* SrIrO3 in C2/c: r2SCAN average Bader volume per Sr atom 15.1 Å^3, average Bader volume per Ir atom 12.1 Å^3, average Bader volume per O atom 11.4 Å^3
* marcasite-type RuP2: r²SCAN shifted to the HSE06 gap real part of the refractive index for E ∥ a at 589 nm 5.03, n_b(589 nm) 4.88, refractive index for 589 nm light polarised parallel to the c-axis 4.22
* Y2TiGaN in P4/mmm: r2SCAN average volume per atom 19.0 Å^3/atom
* Fr2NaI in P4/mmm: r²SCAN+rVV10 main component V_zz of the EFG tensor at Fr -5.78 ×10²¹ V/m², francium electric field gradient (EFG) asymmetry parameter 0.00, main component V_zz of the EFG tensor at Na 0.41 ×10²¹ V/m², sodium electric field gradient (EFG) asymmetry parameter 0.00, magnitude of e²qQ/h at the Na site 1.02 MHz, highest Na NQR frequency 0.510 MHz
* CrPt12Ga3 in P4/mmm: r2SCAN average net Bader charge per Cr atom 1.21 e, average net Bader charge per Pt atom -0.35 e, average net Bader charge per Ga atom 0.99 e
* SrMgZn2O4 in I-42m: r²SCAN shifted to the HSE06 gap energy at which direct absorption first reaches 1 per micrometre 3.43 eV, calculated offset of the absorption onset above the band gap 0.35 eV, energy at which direct absorption first reaches 10 per micrometre 4.28 eV, direct-transition absorption coefficient α(589 nm) 0.00 per μm, ideal PCE at 0.5 μm absorber thickness (direct transitions only) 1.4 %
* Mo2CuGa5 in P-4m2: r2SCAN reflectance at a wavelength of 450 nm 49 %, reflectance at a wavelength of 550 nm 50 %, reflectance at a wavelength of 633 nm 49 %, reflectance at a wavelength of 650 nm 49 %
* ZrTa3Ru4 in Pmmm: r2SCAN interband ε_2 averaged over 800–2500 nm 39
* Ti5Sn2P2 in Cmce: r2SCAN unscreened plasma energy of the conduction electrons 1.94 eV, lowest plasmon excitation energy 18.01 eV, solar-weighted absorptance of an optically thick sample 45 %, fraction of daylight transmitted by a 10-nm-thick film 27 %, hyperbolic window width 0.00 eV, interband ε_2 averaged over 800–2500 nm 43
* Mg4Ir3Cu in I4/mmm: r2SCAN ε_2 at 3 eV excluding the intraband (Drude) term 8.3, ε_2 at 5 eV excluding the intraband (Drude) term 6.3
* K3Na3CdCl8 in R-3m: HSE06 calculated smallest direct band-gap energy E_g,dir 5.59 eV, calculated fundamental gap including spin–orbit effects 5.57 eV
* Ba4SrH10 in R-3m: r2SCAN electron effective mass m* 0.57 m₀
* Ca4Au3In in Pmmm: r2SCAN worst-axis ρ_0λ 21.1 ×10⁻¹⁶ Ω m²
* C15H15F3N2O2S in P-1: r²SCAN+rVV10 number of 2p electrons per nitrogen atom in filled states 3.6, occupied N 2p band center relative to the valence band maximum -5.92 eV, number of 3p electrons per sulfur atom in filled states 4.4, occupied S 3p band center relative to the valence band maximum -1.22 eV, number of 2p electrons per fluorine atom in filled states 5.1, occupied F 2p band center relative to the valence band maximum -6.35 eV
* LaNiRhGe2 in P4/nmm: r2SCAN lightness in the CIE L*a*b* color space 77, CIELAB a* (+ red, − green) -3, b* value 6, chroma C* 7
* W5O11(PO4)2 in P2_1: r²SCAN+U net magnetization 0.01 μ_B/atom
* La2MgSn2 in P4/mbm: r2SCAN E_f -0.80 eV per atom
* Li2CrCl4 in C2/m: r²SCAN+U E_f -1.75 eV per atom
* Cs2ReBrCl5 in I4mm: r²SCAN+rVV10 hole eff. mass (ab plane) 2.5 m₀
* LaMnGaO5 in Pbam: r²SCAN+U number of 5d electrons per lanthanum atom in filled states 1.1, occupied La 5d band center relative to the valence band maximum -2.56 eV, number of 4f electrons per lanthanum atom in filled states 0.2, occupied La 4f band center relative to the valence band maximum -1.67 eV, number of 3d electrons per manganese atom in filled states 4.8, occupied Mn 3d band center relative to the valence band maximum -3.81 eV
* Ra2Cu(OH)6 in P2_1/c: HSE06 calculated smallest direct band-gap energy E_g,dir 4.81 eV, calculated fundamental gap including spin–orbit effects 4.15 eV
* SrPdPt2Ge2 in P-3m1: r2SCAN worst-axis ρ_0λ 70.0 ×10⁻¹⁶ Ω m²
* MnSn2O2Br2 in C2/m: r²SCAN+U+rVV10 average net Bader charge per Mn atom 1.41 e, average net Bader charge per Sn atom 1.35 e, average net Bader charge per O atom -1.35 e, average net Bader charge per Br atom -0.71 e
* KNaNbOF5 in P4/nmm: r2SCAN average Bader volume per K atom 18.3 Å^3, average Bader volume per Na atom 8.2 Å^3, average Bader volume per Nb atom 9.2 Å^3, average Bader volume per O atom 21.1 Å^3, average Bader volume per F atom 15.7 Å^3
* Ba2Ir2Sn2N in C2/m: r2SCAN number of 5p electrons per barium atom in filled states 6.0, Ba 5p-band center vs. E_F (occupied states) -13.72 eV, number of 5d electrons per iridium atom in filled states 7.9, Ir 5d-band center vs. E_F (occupied states) -2.95 eV, number of 5s electrons per tin atom in filled states 1.6, Sn 5s-band center vs. E_F (occupied states) -7.52 eV
* CeAg2Se3 in P2_1/m: r²SCAN+rVV10 minimum Ag–Se interatomic distance 2.64 Å, minimum Ce–Se interatomic distance 2.80 Å
* Cs3VBr6 in R-3c: HSE06 calculated smallest direct band-gap energy E_g,dir 2.89 eV
* KTl2VCl5 in Immm: r²SCAN+U+rVV10 electron effective mass for density of states calculations 3.9 m₀, 300 K effective density of conduction-band states N_C 2e+20 cm^-3, energy separation to the next conduction band of the same spin 0.04 eV, effective mass of a hole (m*_h) 12 m₀, hole density-of-states effective mass 13 m₀, effective density of states at the valence band edge at room temperature 1.1e+21 cm^-3
* Mg4RuPtSi2 in P-6m2: r2SCAN reflectance at a wavelength of 450 nm 46 %, reflectance at a wavelength of 550 nm 49 %, reflectance at a wavelength of 633 nm 47 %, reflectance at a wavelength of 650 nm 49 %
* Sr2LaPd9 in P63/mmc: r2SCAN worst-axis ρ_0λ 23.6 ×10⁻¹⁶ Ω m²
* Ba2PdPtBi4 in Amm2: r²SCAN+rVV10 unscreened plasma energy of the conduction electrons 3.46 eV, lowest unscreened intraband plasma energy over electric-field directions 2.15 eV, lowest plasmon excitation energy 10.59 eV, negative of the ratio of the real to the imaginary part of the permittivity at 633 nm 0.07, solar-weighted absorptance of an optically thick sample 46 %, fraction of daylight transmitted by a 10-nm-thick film 35 %
* YRhSb2 in P4/nmm: r2SCAN E_f -0.86 eV per atom